Computed values

MnCuZn6 (space group #123), (001) biaxial strain, ε = +3%
functional: PET-OMat-S (machine-learned potential)
strain energy: 5.667 meV per atom
mean in-plane stress σ∥ (positive = tensile): 1.726 GPa

ordered Mo0.5W0.5Co2Ni (space group #65), (010) biaxial strain, ε = -1.2%
functional: EAM (force field)
remark: doubtful: it relaxed to a cell whose proportions differ from the given one's by over 8%
strain energy: 1.984 meV per atom
mean in-plane stress σ∥ (positive = tensile): -2.349 GPa

WZ InP, shear strain of +0.75% between the [0001] and [1-100] directions
functional: Vashishta (force field)
strain energy: 0.139 meV per atom
shear stress: 0.230 GPa

Rb2TiWN4 (space group #82), (001) biaxial strain, ε = +2%
functional: PET-OMat-S (machine-learned potential)
strain energy: 3.628 meV per atom
mean in-plane stress σ∥ (positive = tensile): 1.480 GPa

K2BaMnV2O8 (space group #164), (11-20) biaxial strain, ε = +2%
functional: MACE-MPA-0 (machine-learned potential)
strain energy: 3.979 meV per atom
mean in-plane stress σ∥ (positive = tensile): 1.950 GPa

BaCu2O3 (space group #65), (001) biaxial strain, ε = -1%
functional: SevenNet-0 (machine-learned potential)
strain energy: 3.033 meV per atom
mean in-plane stress σ∥ (positive = tensile): -3.200 GPa

LaPtGaN (space group #129), +2.4% [100] uniaxial strain, lateral dimensions fixed
functional: PET-OMat-S (machine-learned potential)
strain energy: 4.619 meV per atom
uniaxial normal stress (compression negative): 3.391 GPa

PbFI, free-standing 2D crystal, uniaxial strain εyy = +2%, y in-plane and ⊥ shortest lattice vector
functional: SevenNet-0 (machine-learned potential)
strain energy: 1.292 meV per atom
uniaxial stress as force per unit width (positive for tension): 0.667 N/m